PBEsol run on Ti (titanium) (space group No. 194), Ru substituting for Ti at an ⟨a⟩-type edge dislocation on the prismatic plane, b = 1/3⟨11-20⟩, line direction [0001], slip plane (1-100), one defect per 9.2 Å of dislocation line finished: nearest-neighbor distance of Ru in the bulk = 2.54 Å, net charge on the ruthenium atom from Löwdin population analysis, in the bulk = -0.12 e